Crystal & Space group & Case & Method & Remark & Result \\
\hline
monoclinic ZrO2, space group P21/c, doped with nickel (9.38% of cation sites) and containing 4.69% compensating oxygen vacancies & - & stress-free, one quasi-random Zr29Ni3O61 cell & PBEsol & not checked against measurements & energy relative to the polar Pca21 phase -33.6 meV per formula unit \\
the gas-phase reaction SbI3 → SbI2 + I & - & - & a collision-limit estimate on CCSD(T)//PBE0-D3(BJ) & not checked against measurements & log10 of an upper bound on the high-pressure rate constant in s⁻¹ (200 °C) -4.6; log10 of an upper bound on the high-pressure rate constant in s⁻¹ (300 °C) -0.8; log10 of an upper bound on the high-pressure rate constant in s⁻¹ (400 °C) 1.9 \\
YAuIn & No. 189 & r2SCAN structure & LAK & - & mean Fermi velocity 6.16 ×10⁵ m/s \\
4-layer stack of BN in Ab Ba Ac Ca stacking & - & sites lettered from the bottom, anions in capitals & rev-vdW-DF2 & not checked against measurements & mean electrostatic potential at layer 2's atoms minus layer 1's (from the bottom) 30.5 mV; mean electrostatic potential at layer 3's atoms minus layer 2's (from the bottom) 136.0 mV; mean electrostatic potential at layer 4's atoms minus layer 3's (from the bottom) -24.1 mV \\
isolated neutral Be–Os atom pair & - & lowest electronic state found, relative to the separate atoms & scalar-relativistic CCSD(T) & not checked against measurements & interaction energy (0.15 Å apart) 8882.6 eV; interaction energy (0.2 Å apart) 4890.3 eV; interaction energy (0.25 Å apart) 2976.9 eV; interaction energy (0.3 Å apart) 1947.6 eV; interaction energy (0.35 Å apart) 1327.4 eV; interaction energy (0.4 Å apart) 926.8 eV \\
wurtzite indium nitride & - & In vacancy, charge -3, no free-carrier scattering, 1e20 defects/cm³, 300 K, relaxation-time approximation & HSE06 (partly with r2SCAN force constants) + T-matrix and Boltzmann transport & the same calculation in r2SCAN missed its lab check on dopants that give free carriers; the defect's scattering is probably a little low; a lower structure may have been missed; this charge state may not be the stable one & phonon frequency (below which 50% of the heat is carried) 1.3 THz; phonon mean free path (below which 50% of the heat is carried) 460 nm \\
gas-phase ligand exchange Al(CH3CH(CH3)O)(CH3)2 + AlH3 → AlH(CH3CH(CH3)O)(CH3) + AlH2(CH3) & - & - & ωB97X-D3(BJ) & - & reaction entropy at 298 K and 1 bar 9.7 J/(mol K); zero-point contribution to the reaction enthalpy 1.7 kJ/mol \\
gaseous SiEtCl3 & - & name: trichloro(ethyl)silane & ωB97M-V//ωB97X-D3(BJ) & - & change in the cation's energy on relaxing from the neutral's geometry -0.91 eV \\
OH-terminated amorphous SiO2 (4.1 OH nm⁻²) & - & F atom (in BF2; bonded to B; one of 2 alike) of reacted BF3 (split into BF2 (on O) and F (on Si)), coverage 0.69 per nm² & HSE06 ΔSCF on r2SCAN+rVV10 geometries & not checked against measurements; one small patch, and a learned potential made the glass; the surface is metastable, as it has a lower form; other products may be lower & core-level F 1s binding-energy shift (relative to F bonded to B in gaseous BF3) -1.69 eV \\
aqueous cleavage of the Hf-O bond of Hf(OH)3-OAl(OH)2(H2O) (a cluster model of doped or mixed HfO2) by H3PO4 & - & 3 further explicit waters, etchant at 1 mol/L, an alternative to the lowest path found, a path on which the metal first binds the new group & ωB97M-V/C-PCM//B3LYP-D4 & this method missed its lab check; the metal has fewer neighbors than in many solids, so may react far more easily than its film; the metal may hold too few waters; ωB97M-V's barriers on metals are below measured ones; forms with a further bridge, which can be much lower, were left out & Gibbs energy barrier at 25 °C (largest rise from the reactants or any minimum reached first) 92.5 kJ/mol \\
single ruthenium adatom supported on monolayer HfS2 in the 1T phase & - & - & r2SCAN+rVV10 & this method missed its lab check on metal adatoms & adsorption energy from the free atom (negative if bound) -4.534 eV \\
the gas-phase reaction Co(CO)2(NO)(CNMe) → Co(CO)(NO)(CNMe) + CO & - & CNMe: methyl isocyanide & a collision-limit estimate on r2SCAN-D4//PBE0-D3(BJ) & not checked against measurements; the functionals disagree widely; the program warned about an electronic state & log10 of an upper bound on the high-pressure rate constant in s⁻¹ (200 °C) -2.3; log10 of an upper bound on the high-pressure rate constant in s⁻¹ (300 °C) 1.3; log10 of an upper bound on the high-pressure rate constant in s⁻¹ (400 °C) 3.9 \\
t-ZrO2 (001) slab in vacuum (P42/nmc, 6 cation layers) & - & indexed on a 3.6 × 3.6 × 5.2 Å cell, with 4 H2O taken up on each face per 26 Å² cell & HSE06 on r2SCAN+rVV10 geometries & not checked against measurements; it may have no barrier to the lower form; only metastable & energy relative to the bulk monoclinic (P21/c) phase and free H2O at 0 K -36.9 meV per cation \\
isolated neutral In–Pt atom pair & - & lowest electronic state found, classical scattering by the repulsive part of the potential, by centre-of-mass energy & scalar-relativistic Hartree-Fock & not checked against measurements & momentum-transfer cross section (at 100 eV) 5.73 Å²; momentum-transfer cross section (at 300 eV) 3.74 Å²; momentum-transfer cross section (at 1000 eV) 2.14 Å²; momentum-transfer cross section (at 3000 eV) 1.21 Å² \\
WAl5 & P6322 & (10-11) surface, outer planes as cut: Al/W/Al/Al at depths of 0.0/0.3/0.6/1.0 Å & r2SCAN+rVV10//rev-vdW-DF2 & not checked against measurements & surface energy (at mid-range chemical potentials) 2.37 J/m2 \\
Ni(111): cyclo[C(CHCH3)CHCHCHCH]* → cyclo[C(CHCH2)CHCHCHCH]* + H* & - & - & RPBE//rev-vdW-DF2 & not checked against measurements & reaction energy (each species adsorbed separately) 0.11 eV \\